## the aqueous cleavage of the Si-O bond of Si(OH)2F-OSiH3 (a cluster model of SiO2) by H3PO4, 1 further explicit water, etchant at 1 mol/L, associative path
PBE0-D3(BJ)/SMD//B3LYP-D4 results
remark: this method missed its lab check; the change with temperature is unreliable
log10 of the per-bond transition state theory rate in s⁻¹ at 80 °C in 1 M etchant: 3.0
log10 of the per-bond transition state theory rate in s⁻¹ at 160 °C in 1 M etchant: 2.9

## reaction Ir(EtCp)(chd)* → Ir(chd)* + (EtCp)* on Ir(111) precovered with 5.0 O per nm², 1.61 nm² cell, chd: 1,3-cyclohexadiene
harmonic transition-state theory on rev-vdW-DF2 results
remark: this method missed its lab check on clean surfaces' barriers; any barrier to entering the layer is left out; DFT didn't follow the whole path; may be too fast, as any rise to the separated fragments isn't counted
log10(sr) at 300 °C, with sr the reactive sticking coefficient without blocking by the layer: -2.1

## gaseous SiCl3(SH), name: trichloro(sulfanyl)silane
binary-encounter-Bethe (BEB) theory on G0W0 levels//ωB97X-D3(BJ) results
remark: not checked against measurements
electron collisional ionisation rate coefficient in a Maxwellian plasma with kT_e = 2 eV: 2.9e-16 m³/s
electron collisional ionisation rate coefficient in a Maxwellian plasma with kT_e = 3 eV: 2.9e-15 m³/s
electron collisional ionisation rate coefficient in a Maxwellian plasma with kT_e = 5 eV: 2.1e-14 m³/s
electron collisional ionisation rate coefficient in a Maxwellian plasma with kT_e = 10 eV: 1.2e-13 m³/s

## (0001)-oriented β-Si3N4 with 6.0 NH2 and 6.0 NH surface species per nm², band of the antisymmetric N-H stretch of weakly hydrogen-bonded NH2 bonded to Si (3 modes per cell) at the reacting site before the step N-H* + SiPh(OMe)3 → N-SiPh(OMe)2* + MeOH, in-plane cell area of 1.5 nm²
rev-vdW-DF2 results
remark: such values missed their lab check in r2SCAN+rVV10
harmonic vibrational frequency (intensity-weighted average): 3491 cm⁻¹

## indium adatom on aluminum (100)
r2SCAN+rVV10 results
shortest interatomic distance to Al at the top of the lowest hopping barrier: 2.89 Å
height h at the TS of the most favorable hop, above the top atom of the clean surface: 2.42 Å
abs(ms) of the adatom from Hirshfeld partitioning, saddle point of the lowest-barrier hop: 0.00 μ_B

## diamond(100)-(2×1), with one H on each dimer atom, etch step (*C)2(*CH)CH + HF(g) → (*C)2CHF + *CH2 (HF breaking the C-C dimer bond), 1.01 nm² cell
transition-state theory on HSE06-D3(BJ)//r2SCAN+rVV10 with a CCSD(T) cluster correction results
remark: r2SCAN+rVV10 missed its lab check on barriers
base-10 logarithm of the reaction rate in s⁻¹ per unoccupied site, starting from the gaseous reactant at 1 Torr and 25 °C: -49.6
base-10 logarithm of the reaction rate in s⁻¹ per unoccupied site, starting from the gaseous reactant at 1 Torr and 250 °C: -26.8
base-10 logarithm of the reaction rate in s⁻¹ per unoccupied site, starting from the gaseous reactant at 1 Torr and 600 °C: -14.5
decadic logarithm of the barrier-crossing rate constant in s⁻¹ from the adsorbed state at 25 °C: -42.8

## HfN [No. 225], free-standing 0.48 nm thick (110) film, at 300 K, for charge transport in the [1-10] direction in a slab of 3 atomic planes
PBEsol on rescaled r2SCAN geometries results
remark: not checked against measurements
Sharvin conductance per unit width: 7.05 G₀/nm
area-specific ballistic conductance G_bal/A: 1.15 ×10¹⁵ S/m²
bulk-normalized ballistic conductance per area: 0.982
(σ/τ)/(σ/τ)_bulk at equal constant τ: 0.547
ratio of majority-spin to total ballistic conductance: 62 %

## amorphous In-Ga-Zn oxide (In:Ga:Zn = 1:4:1), Zn atom (bonded to 4 O at 1.87 to 2.26 Å), defect-free, quenched sample 4
r2SCAN with semicore states results
remark: such values missed their lab check; a learned potential made the glass
zinc-67 quadrupolar coupling C_Q: -40.6 MHz

## MgZnO2, Pmc2₁ phase, with 6.25% of Zn replaced by W (1.3 × 10^21 cm^-3), ordered alloy, periodic array of neutral dopants, at the undoped r2SCAN lattice, second-lowest competing form, site symmetry 1
r²SCAN results
remark: not checked against measurements
energy relative to the lowest-energy form with site symmetry 1: 0.24 eV
average bond length around W: 2.025 Å
smallest first-neighbour distance around tungsten: 1.937 Å
longest W nearest-neighbor bond length: 2.259 Å
deviation of the tungsten position from the ideal site: 0.35 Å
magnetic moment per dopant atom: 2.9 μ_B

## w-AlN, zirconium on the aluminum site paired with carbon on the nitrogen site (Zr_Al–C_N), charge -1, spin 1/2, about Cs symmetry, nucleus: N with 3 Al at 1.84 to 1.88 Å and 1 Zr at 2.09 Å, 2.09 Å from the atom with the most spin, mean of 2 alike
r2SCAN on HSE06 geometries results
remark: rough, as it's sensitive to the k-mesh; in a test radical the isotropic part was over 25% off the all-electron value
isotropic ¹⁴N hfcc: 5.15 MHz
¹⁴N anisotropic hyperfine constant b (A∥ = a + 2b): 1.43 MHz

## m-ZrO2, silicon on the zirconium site paired with niobium on the zirconium site (Si_Zr–Nb_Zr), charge -1, spin 1, about C1 symmetry, nucleus: Si with 4 O at 1.65 to 1.69 Å, part of the defect, 3.6 Å from the atom with the most spin
PBEsol on HSE06 geometries results
∫(ρ↑ − ρ↓) dV over the atom's Voronoi cell: 0.011 electrons

## an extra F atom in amorphous Ta75Si25, in one cell, at the highest saddle of the easiest endless path, with nearby atoms Ta 2.14, Ta 2.17, Ta 2.29, Ta 2.31 Å away, without zero-point energy
PBEsol on rescaled r2SCAN geometries results
remark: not checked against measurements; for H in metallic glasses such barriers are mostly above the measured ones; a learned potential made the glass
overall activation barrier per atom for permeation from F2 in the gas phase: -0.93 eV